Task: estimate the DFT-PBE result for orthorhombic ordered In$_{0.25}$Al$_{0.625}$Ga$_{0.125}$ in Fmmm.
Answer: average nearest-neighbor distance around Ga (CN = 11) 2.943 angstrom